SnFeRh2 (I4/mmm) | r²SCAN | Fermi-level DOS including spin-orbit effects 0.27 per eV per atom
Bi2Rb2CsCl9 (P-3m1) | r2SCAN+rVV10 | number of electrons in occupied 5p states per Cs atom 6.0 | occupied Cs 5p band centre relative to the VBM -7.01 eV | number of electrons in occupied 4p states per Rb atom 6.0 | occupied Rb 4p band centre relative to the VBM -9.78 eV | number of electrons in occupied 6s states per Bi atom 2.0 | occupied Bi 6s band centre relative to the VBM -9.15 eV
C5H6S4 (C2/c) | r2SCAN+rVV10 | bulk modulus B 11 GPa
BiSm3Rb4Se8 (R-3m) | r2SCAN+rVV10 | CBM effective mass 0.68 m_0
GaInS3 (P61) | r²SCAN | mh* (ab plane) 5.5 m_0 | hole effective mass along c 2.1 m_0
CuNi4Fe (Pmmm) | r²SCAN | spectral reflectance R(λ) at 450 nm 63 % | spectral reflectance R(λ) at 550 nm 66 % | spectral reflectance R(λ) at 633 nm 66 % | spectral reflectance R(λ) at 650 nm 66 %
La2GaAl2Ge (P-6m2) | r²SCAN | NN Al–Ge separation 2.49 Å | NN Ga–Al separation 2.49 Å | NN La–Al separation 3.35 Å
PoBr (C2/m) | r2SCAN+rVV10 | energy separation between the two highest valence bands 0.58 eV